Computed values

Within r2SCAN+rVV10, Ce$_{2}$N$_{2}$Te (space group C2/m) (anion: N) is found to have an energy of hydrolysis to NH3 of -1.77 eV per H₂O.